{"formula": "Ba₃BiO₃Cl₃", "sg": "Pnma", "case": "300 K", "xc": "r2SCAN+rVV10", "lattice thermal conductivity (a) [W/(m K)]": 1.1, "lattice thermal conductivity (b) [W/(m K)]": 1.2, "lattice thermal conductivity (c) [W/(m K)]": 0.53}
{"formula": "MnZrSe₃", "sg": "C2/m", "xc": "DFT (r2SCAN)", "rms displacement along one axis at 298 K (Mn) [Å]": 0.134, "rms displacement along one axis at 298 K (Zr) [Å]": 0.114, "rms displacement along one axis at 298 K (Se) [Å]": 0.113}
{"formula": "strontium zinc oxysulfide (SrZnOS)", "sg": "Cmc2₁", "xc": "DFT (r2SCAN)", "mean phonon frequency (Sr) [cm-1]": 129, "mean phonon frequency (Zn) [cm-1]": 164, "mean phonon frequency (O) [cm-1]": 401, "mean phonon frequency (S) [cm-1]": 224}
{"formula": "Sm₂OSeF₂", "sg": "P6₃/m", "xc": "DFT (r2SCAN)", "highest mode slope [cm-1/GPa]": 4.1, "highest mode Gruneisen parameter": 0.73, "least Gruneisen parameter of modes from 50 cm-1": 0.2, "bulk modulus [GPa]": 93}